Simulation summary

rev-vdW-DF2 run on In1 Sb2 Te4 (space group #166) finished: theoretical bandgap energy = 0.00 eV
DFT (LDA) run on Ag1 Ga1 O1 S1(110) (space group #14), t_film = 9.2 Å finished: theoretical bandgap energy = 1.40 eV
DFT (LDA) run on Cu4InSn2Bi (space group Pmm2) (remark: doubtful: it includes the strain energy of another functional's geometry) finished: ΔE_mix vs. Pmm2 Cu4Sn3Bi and Pmm2 Cu4In3Bi = -10.22 meV per atom
DFT (LDA) run on ScInO (space group R-3m), (11-20) surface, 10.3 Å film finished: WF = 3.31 eV
SevenNet-l3i5 (machine-learned potential) run on Ag2 B1 In1 S4 (space group #82) finished: heat of formation = -0.33 eV atom⁻¹
mBEEF run on Ca1 La2 Zn1(010) (space group #71), t_film = 10.8 Å finished: electronic density of states near the Fermi level (within about 0.2 eV) = 1.139 states/eV per atom
DFT (r2SCAN) run on F8 Li2 U1 (space group #139) finished: highest Γ-point phonon frequency of the simulation cell = 590.7 cm^-1
DFT (r2SCAN) run on AgCuAu2Sn2 (space group Cmme), (010) surface, 6.6 Å film (remark: doubtful) finished: WF = 4.44 eV